DFT results

crystal	case	functional	remark	result
bare (0001) face of ruthenium	reaction Ru(dmbd)(CO)3 → Ru(dmbd)(CO)3* (between the inhibitors; Ru(dmbd)(CO)3 = tricarbonyl(2,3-dimethylbutadiene)ruthenium) at a full inhibitor layer of (dimethylamino)trimethylsilane (bound by SiMe3(NMe2) → SiC5H14N* + ½ H2; 1.9 per nm²), 1.57 nm² cell, gas at 10 Pa	transition-state theory on rev-vdW-DF2//r²SCAN+rVV10	not checked against measurements; from a constrained structure, not a true saddle; the inhibitors move aside, over an unknown barrier; the top may be a constrained point on the way into the layer; with estimated vibrations	log10 of the surface reaction rate constant relative to the adsorbed state, k in s⁻¹, T = 250 °C -2.1
amorphous InGaZnO4 (cooled at 270 K/ps)	In atom (bonded to 4 O; to 5 O without the defect; 2.45 Å from the defect) at an O vacancy (charge +2; the missing O was bonded to 2 In and 1 Ga; nearest metals Ga at 2.1 Å, In at 2.4 Å, In at 2.8 Å, Ga at 3.5 Å and In at 3.8 Å)	LAK on r²SCAN geometries	such values missed their lab check, which had only other elements; a learned potential made the glass; includes a lasting rearrangement of the glass; the sign means little, as η is near 1	¹¹⁵In nuclear quadrupole coupling constant (C_Q) 427 MHz